First-principles data

Crystal, Space group, System, Theory, Calculated band gap [eV]
In4NP2As, "C2, no. 5", -, GGA-PBEsol, 0.00
Bi2YS4Cl, "C2/m, no. 12", at 1.5 GPa, LDA (VWN), 1.53